According to r2SCAN meta-GGA, Y3Cu5(021) in Cmcm, orthorhombic has a surface energy of 1.29 J/m2.